First-principles data

Task: estimate the r2SCAN+D3(BJ)-ATM result for an As-on-Ge substitution in ordered WGe₀.₅Si₁.₅ (space group P2₁/m) (1/4 substitution).
Answer: average DOS within approximately ±0.4 eV of the Fermi level 0.166 states/eV per atom

Task: estimate the vdW-DF-cx result for a neutral Te-on-Se antisite defect (site 2 of 3) in Hf₄S₃Se₃Te₂ (space group P1) (24 atoms per supercell).
Answer: average DOS within approximately ±0.4 eV of the Fermi level 0.208 states/eV per atom

Q: What does DFT (PBEsol) give for an In-on-Sn substitution (site 1 of 2) in TiPt₁₂Sn₃ (space group P4/mmm) (1/6 substitution)?
A: The average DOS within approximately ±0.4 eV of the Fermi level is 0.381 states/eV per atom.

Q: What does r2SCAN+D3(BJ) give for Ga substituting for In (6-fold site) in LaPdIn4 (space group P21/m) (1 in 16)?
A: The average DOS within approximately ±0.4 eV of the Fermi level is 0.343 states/eV per atom.